ωB97M-V/SMD//B3LYP-D4 gives the aqueous cleavage of the Si-O bond of Si(OSiH3)F2-OSiH3 (a cluster model of SiO2) by water (helped by H3PO4) (3 further explicit waters, etchant at 1 mol/L, associative path) (remark: this method missed its lab check; in ωB97M-V/SMD it lies below a neighboring minimum, so is no barrier from that side) a G_rel of the 2nd TS (H transfer, 25 °C, reference: reactants at infinite separation) of 43.8 kJ/mol, a free energy of the third activated complex (H transfer) relative to the sum of the individual reactant free energies at 25 °C of 45.9 kJ/mol and a Gibbs free energy of the fourth transition state (Si-O bond cleavage) relative to the separated reactants at 25 °C of 55.7 kJ/mol.

ωB97M-V/SMD//B3LYP-D4 gives the aqueous cleavage of the Si-O bond of Si(OH)2F-OSiH3 (a cluster model of SiO2) by H2PO4⁻ (3 further explicit waters, etchant at 1 mol/L, associative path) (remark: this method missed its lab check; in ωB97M-V/SMD it lies below a neighboring minimum, so is no barrier from that side) a G_rel of the 2nd TS (H transfer, 25 °C, reference: reactants at infinite separation) of 38.3 kJ/mol.

PBE0-D3(BJ)/SMD//B3LYP-D4 gives the aqueous cleavage of the Si-O bond of Si(OH)F2-OSiH3 (a cluster model of SiO2) by HF with H3PO4 (3 further explicit waters, etchant at 1 mol/L, its parts already together, associative path) (remark: this method missed its lab check; in ωB97M-V/SMD it lies below a neighboring minimum, so is no barrier from that side) a G_rel of the 2nd TS (H transfer, 25 °C, reference: reactants at infinite separation) of 38.5 kJ/mol and a G_rel of the 3rd TS (Si-O bond-breaking step, T = 25 °C, zero at isolated reactants) of 40.5 kJ/mol.

PBE0-D3(BJ)/SMD//B3LYP-D4 predicts that the cleavage of the Zr–O bond by H2SO4 in water for the Zr(OH)3-OZr(OH)3 cluster model of ZrO2 (3 further explicit waters, etchant at 1 mol/L, its parts already together, a path on which the metal first binds the new group) (remark: this method missed its lab check; in ωB97M-V/SMD it lies below a neighboring minimum, so is no barrier from that side; includes the metal's uptake of water; the metal may hold too few waters; forms with a further bridge, which can be much lower, were left out) has a G_rel of the 2nd TS (H transfer, 25 °C, reference: reactants at infinite separation) of -102.3 kJ/mol.

LC-ωPBE-D3(BJ)/SMD//B3LYP-D4 predicts that the aqueous cleavage of the Si-O bond of Si(OSi(OH)3)(OH)2-OSi(OH)3 (a cluster model of SiO2) by HF2⁻ (3 further explicit waters, etchant at 1 mol/L, associative path) (remark: this method missed its lab check; in ωB97M-V/SMD it lies below a neighboring minimum, so is no barrier from that side) has a G_rel of the 2nd TS (H transfer, 25 °C, reference: reactants at infinite separation) of 24.8 kJ/mol.

LC-ωPBE-D3(BJ)/SMD//B3LYP-D4 predicts that rupture of the silicon–oxygen bond of the low-k organosilicate model compound Si(CH3)(OH)2-OH by H3PO4 in an aqueous medium (3 further explicit waters, etchant at 1 mol/L, associative path) (remark: this method missed its lab check; in ωB97M-V/SMD it lies below a neighboring minimum, so is no barrier from that side) has a Gibbs energy at 25 °C of the second transition state, where the silicon–oxygen bond breaks, referenced to infinitely separated reactants of 61.0 kJ/mol.

r2SCAN-D4/SMD//B3LYP-D4 predicts that the aqueous cleavage of the Si-N bond of Si(NH2)(OH)2-N(SiH3)2 (a cluster model of silicon nitride) by acid hydrolysis with H3O⁺ (3 further explicit waters, etchant at 1 mol/L, associative path) (remark: this method missed its lab check; in ωB97M-V/SMD it lies below a neighboring minimum, so is no barrier from that side) has a G_rel of the 2nd TS (H transfer, 25 °C, reference: reactants at infinite separation) of -2.3 kJ/mol.

LC-ωPBE-D3(BJ)/SMD//B3LYP-D4 predicts that the B(OH)2-OSi(OH)3 + H2F3⁻ reaction in water (B–O cleavage, borosilicate glass cluster model) (3 further explicit waters, etchant at 1 mol/L, associative path) (remark: this method missed its lab check; in ωB97M-V/SMD it lies below a neighboring minimum, so is no barrier from that side) has a G_rel of the 2nd TS (H transfer, 25 °C, reference: reactants at infinite separation) of 26.4 kJ/mol.

ωB97M-V/C-PCM//B3LYP-D4 predicts that Si–O bond cleavage in Si(OSiH3)3-OH (a cluster model of SiO2) by H3PO4 together with H3O⁺ in aqueous solution (3 further explicit waters, etchant at 1 mol/L, its parts already together, associative path) (remark: this method missed its lab check; in ωB97M-V/SMD it lies below a neighboring minimum, so is no barrier from that side) has a Gibbs energy at 25 °C of the second transition state, where the silicon–oxygen bond breaks, referenced to infinitely separated reactants of 57.0 kJ/mol.

LC-ωPBE-D3(BJ)/SMD//B3LYP-D4 predicts that the aqueous cleavage of the Si-Si bond of Si(SiH3)3-SiH3 (a cluster model of silicon) by water (3 further explicit waters, in pure water, direct path with no adduct) (remark: this method missed its lab check; in ωB97M-V/SMD it lies below a neighboring minimum, so is no barrier from that side) has a ΔG(TS2, 2 H transfers) vs. separated reactants at 25 °C of 148.7 kJ/mol.

LC-ωPBE-D3(BJ)/SMD//B3LYP-D4 predicts that the aqueous cleavage of the Si-O bond of Si(OH)3-OAl(OH)3⁻ (a cluster model of a silicate of Al) by water (helped by H3PO4) (3 further explicit waters, etchant at 1 mol/L, associative path) (remark: this method missed its lab check; in ωB97M-V/SMD it lies below a neighboring minimum, so is no barrier from that side; includes the metal's uptake of water; the metal may hold too few waters; forms with a further bridge, which can be much lower, were left out) has a G_rel of the 2nd TS (H transfer, 25 °C, reference: reactants at infinite separation) of 49.7 kJ/mol.

r2SCAN-D4/SMD//B3LYP-D4 gives the aqueous cleavage of the Si-Si bond of SiH-Si across the dimer of a nine-atom cage cut from Si(100) and capped with H (a cluster model of silicon) by HF (3 further explicit waters, etchant at 1 mol/L, direct path with no adduct) (remark: this method missed its lab check; in ωB97M-V/SMD it lies below a neighboring minimum, so is no barrier from that side) a G_rel of the 2nd TS (H transfer, 25 °C, reference: reactants at infinite separation) of 80.8 kJ/mol.

LC-ωPBE-D3(BJ)/SMD//B3LYP-D4 predicts that the aqueous cleavage of the Si-O bond of SiF2-O in the ring SiF2O(SiH2O)4 (a cluster model of SiO2) by H3PO4 (3 further explicit waters, etchant at 1 mol/L, associative path) (remark: this method missed its lab check; in ωB97M-V/SMD it lies below a neighboring minimum, so is no barrier from that side) has a G_rel of the 2nd TS (H transfer, 25 °C, reference: reactants at infinite separation) of 32.9 kJ/mol.

ωB97M-V/C-PCM//B3LYP-D4 gives the cleavage of the Si–Ge bond by HF in water for the SiH2(OH)-Ge(GeH3)3 cluster model of SiGe (3 further explicit waters, etchant at 1 mol/L, associative path) (remark: this method missed its lab check; in ωB97M-V/SMD it lies below a neighboring minimum, so is no barrier from that side) a Gibbs energy at 25 °C of the second transition state, where the silicon–germanium bond breaks, referenced to infinitely separated reactants of 59.4 kJ/mol.

LC-ωPBE-D3(BJ)/SMD//B3LYP-D4 gives the aqueous cleavage of the Si-Si bond of Si(SiH3)F2-SiH3 (a cluster model of silicon) by F⁻ (3 further explicit waters, etchant at 1 mol/L, associative path) (remark: this method missed its lab check; no saddle was found, so a constrained structure stands in for it) a G(TS2) − G(separated reactants) for the Si–Si bond-breaking step at 25 °C of 70.7 kJ/mol.

DLPNO-CCSD(T)/CBS//B3LYP-D4 plus ωB97M-V/SMD solvation predicts that the aqueous cleavage of the Si-N bond of Si(SiH3)(NH2)2-NHSiH3 (a cluster model of silicon-rich nitride) by F⁻ (3 further explicit waters, etchant at 1 mol/L, associative path) (remark: this method missed its lab check; in ωB97M-V/SMD it lies below a neighboring minimum, so is no barrier from that side) has a G_rel of the 2nd TS (H transfer, 25 °C, reference: reactants at infinite separation) of 72.8 kJ/mol.